r²SCAN+rVV10//rev-vdW-DF2 run on cyclo[CH2CH2CHCHCH2CHCHCH] adsorbed on Rh(100) (remark: the same calculation in rev-vdW-DF2 missed its lab check; some starts fell apart, so it may be short-lived) finished: formation energy (against CH4(g) and H2(g)) = 6.39 eV